Computed values

Sr4SnTe5 (space group I4/mmm) was studied in optB88-vdW, where its calculated direct gap Eg,dir equals 0.968 eV. rhombohedral LaBN2 (space group R-3m, No. 166) (-0.75% (10-10) biaxial strain) was studied in HSE06 hybrid DFT, where its calculated direct gap Eg,dir equals 4.250 eV. Within TASK, tetragonal CdZnSi2As4 (space group I-4, No. 82) (+2% (100) biaxial strain) is found to have a calculated direct gap Eg,dir of 1.767 eV. trigonal KIrS2 (space group P3m1, No. 156) was studied in PBEsol+SOC, where its calculated direct gap Eg,dir equals 1.046 eV.